Computed values

DFT (PBE) run on Li3PS2Se2 in Fmm2, no. 42 finished: lowest optical phonon at the zone centre (negative if imaginary) = 70.85 cm⁻¹